Simulation summary

Crystal & Space group & Case & Theory & Longest center-to-vertex distance in the Ba coordination polyhedron [Å] & Perpendicular strain ε$_⊥$ along the (100) normal [%] \\
\hline
Ba$_3$Al$_2$Si$_2$ & Immm, no. 71 & under biaxial strain of -3% in the (100) plane & r²SCAN & 3.593 & 1.151 \\